Computed values

Q: What does r2SCAN+rVV10 give for La2BaO2 (space group I4/mmm, #139)?
A: The E_form is -2.44 eV per atom.

Task: estimate the r2SCAN+rVV10 result for AuAsTe2 (space group P2, #3).
Answer: E_form 0.07 eV per atom

Q: What does r²SCAN give for Ga3Ti2 (space group Fdd2, #43)?
A: The E_form is -0.50 eV per atom.

Task: estimate the r²SCAN result for Rh2TaSr (space group P4/mmm, #123).
Answer: E_form -0.39 eV per atom

Task: estimate the r²SCAN result for Al6ScY (space group P-6m2, #187).
Answer: E_form -0.43 eV per atom

Task: estimate the r²SCAN result for Al2AuTc (space group P4/mmm, #123).
Answer: E_form -0.49 eV per atom

Task: estimate the r²SCAN result for In2ZnGeO6 (space group R3, #146).
Answer: E_form -1.77 eV per atom

Task: estimate the r²SCAN result for Sn2PdRhLa (space group P21/m, #11).
Answer: E_form -0.85 eV per atom

Q: What does r2SCAN+rVV10 give for C6Te2F12 (space group P21/c, #14)?
A: The E_form is -1.32 eV per atom.

Task: estimate the r2SCAN+rVV10 result for Cs3Hg2Cl2F5 (space group I4/mmm).
Answer: E_form -2.18 eV per atom

Task: estimate the r²SCAN result for Zr2MgSe4 (space group P2/m, #10).
Answer: E_form -1.50 eV per atom

Q: What does r²SCAN give for Ni2MoSi2 (space group P4/mbm, #127)?
A: The E_form is -0.42 eV per atom.

Task: estimate the r2SCAN+U result for PtNiY2O6 (space group P21/c, #14).
Answer: E_form -2.50 eV per atom

Q: What does r2SCAN+rVV10 give for PdRbTe (space group C2/m, #12)?
A: The E_form is -0.76 eV per atom.

Task: estimate the r²SCAN result for Ag2SrSe2 (space group R-3m, #166).
Answer: E_form -0.96 eV per atom

Task: estimate the r2SCAN+rVV10 result for ordered SrTe0.75Se0.25 (space group P2/c, #13).
Answer: E_form -2.11 eV per atom